Simulation summary

At the r²SCAN level, Y12Ni6Pb [Im-3] shows a d ln M/d ln V of 3.11 and an inverse volume compressibility of 59.5 GPa.